{"compound": "KPb₂PCl₂", "space_group": "P6̄m2", "method": "PBE+D3(BJ)", "calculated band gap [eV]": 0.35}